bixbyite indium(III) oxide [Ia-3, no. 206], molybdenum-fluorine pair (Mo_In–F_i), charge 0, spin 1, on the In site with 6 O at a mean 2.19 Å, about C1 symmetry, nucleus: In with 6 O at 2.13 to 2.23 Å, 3.4 Å from the atom with the most spin by HSE06 (remark: the isotropic part lacks core polarization) => ¹¹⁵In isotropic hyperfine constant 92.4 MHz, axial component of the ¹¹⁵In hyperfine tensor, (A∥ − a_iso)/2 1.74 MHz